GaPtYSc (Amm2, #38) by r²SCAN => calculated band gap 0.00 eV